Calculated properties

SOGGA gives BaAu11Zn (space group P-1) an electronic DOS in a window of about ±0.4 eV centered on the Fermi energy of 0.290 states/eV per atom.
HSE gives Cl substituting for O in Cu3BiO4 (space group Pm-3n) (1 in 16) an electronic DOS in a window of about ±0.4 eV centered on the Fermi energy of 0.281 states/eV per atom.
r2SCAN+rVV10 predicts that a neutral Zr-on-Pd antisite in Zr6PtPd (space group Pm-3, #200) (32 atoms/cell) has an electronic DOS in a window of about ±0.4 eV centered on the Fermi energy of 1.101 states/eV per atom.
GGA-PBEsol gives the neutral Pt vacancy in CoPtZn2 (space group P4/mmm, #123) (32 atoms/cell) an electronic DOS in a window of about ±0.4 eV centered on the Fermi energy of 0.791 states/eV per atom, a spin polarisation near the Fermi level of -58.36 %, a total spin moment per cell of 6.994 Bohr magnetons and a maximum spin magnetic moment on a single atom of 1.043 Bohr magnetons.